* trigonal ZrP2O6H2 (P-3m1), (0001) biaxial strain, ε = -1.6%: rev-vdW-DF2 E_strain 4.205 meV per atom, avg. in-plane stress (+ = tension) -3.220 GPa
* Mn3CoFe6Ni6 (I4mm), +3% uniaxial strain along [001]: MEAM (force field) E_strain 4.089 meV per atom, uniaxial stress (tension positive) 3.878 GPa
* tetragonal Hg4SSeTe2 (I-4), (100) biaxial strain, ε = +0.8%: Stillinger-Weber (force field) E_strain 0.716 meV per atom, avg. in-plane stress (+ = tension) 0.463 GPa
* orthorhombic Mg2Sn3Se2Te3 (Immm), +1.5% biaxial (001) strain at constant perpendicular cell length: PET-MAD-S 1.6 (machine-learned potential) E_strain 3.985 meV per atom, avg. in-plane stress (+ = tension) 1.472 GPa
* Mn5FePt2Ni8 (P-1), -3% biaxial strain in the (001) plane: r2SCAN meta-GGA (remark: doubtful) E_strain 24.23 meV per atom, avg. in-plane stress (+ = tension) -10.90 GPa
* hexagonal NbNaS2 (P-6m2), -3% biaxial (0001) strain at constant perpendicular cell length: GGA-PBEsol E_strain 23.35 meV per atom, avg. in-plane stress (+ = tension) -7.552 GPa
* cubic HgIr7 (Fm-3m), -1.5% biaxial (111) strain at constant perpendicular cell length: PET-MAD-S 1.6 (machine-learned potential) E_strain 14.41 meV per atom, avg. in-plane stress (+ = tension) -10.87 GPa
* orthorhombic CdNa2Br4 (Cmmm), uniaxial strain ∥ [001]: -2.25%, transverse dimensions constant: DFT-LDA E_strain 2.161 meV per atom, uniaxial stress (tension positive) -1.090 GPa
* Ag3Au3O4 (R-3m), +1.2% uniaxial strain along [0001]: MACE-MPA-0 (machine-learned potential) E_strain 0.358 meV per atom, uniaxial stress (tension positive) 0.542 GPa
* SnGeSeTe (R3m), +1% uniaxial strain along [0001]: rVV10 E_strain 0.249 meV per atom, uniaxial stress (tension positive) 0.273 GPa
* rhombohedral GeSbTe3 (R3m), (0001) biaxial strain, ε = +1.5%: r2SCAN+rVV10 (remark: doubtful) E_strain 3.684 meV per atom
* β-niobium hemicarbide (P-31m), -3% strain applied along the [11-20] axis: PET-OMAD-S (machine-learned potential) E_strain 9.426 meV per atom, uniaxial stress (tension positive) -7.303 GPa